Simulation summary

Q: What does HSE give for an O vacancy with added H near the interface of amorphous HfO2 on amorphous InGaZnO4 (1.9 Å into the amorphous HfO2 from interface 1) (remark: one site in one model; includes a wider rearrangement of the stack; a lower structure may be missing; the passivant doesn't stay bonded at the defect; not checked against measurements)?
A: The Eb (positive if bound) vs. interstitial H 5.6 Å into amorphous HfO2, EF at the valence band maximum of amorphous InGaZnO4 is 0.37 eV and the hydrogen binding energy with respect to interstitial H 5.6 Å into amorphous HfO2 (positive = bound), Fermi level at the conduction-band minimum of amorphous InGaZnO4 is 0.37 eV.